According to DFT-PBE, rutile HfO2 in P42/mnm has a calculated bandgap energy of 3.99 eV. When HfO2 (phase not stated) is measured, the band gap is 5.78 eV.